crystal & symmetry & case & theory & lattice constant a [Å] & lattice constant b [Å] & lattice constant c [Å] & density [g/cm³] & mean distance to the nearest neighbour [Å] & shortest distance from O to its first shell of neighbours [Å] \\
\hline
CrMo₃O₁₂ & #6 & ε_[010] = -0.5%, uniaxial & rVV10 & 3.995 & 3.631 & 13.98 & 4.355 & 1.746 & 1.579 \\